formula  space group  system  functional  result
tetragonal TaPd  P4/mmm, #123  (110) face, 5.9 Å slab  DFT (PBEsol)  work function Φ 4.42 eV
rhombohedral Rb2K2CdP2  R-3m, #166  (11-20) face, 14.5 Å slab  MACE-MPA-0 (machine-learned potential)  surface energy σ 0.23 J/m^2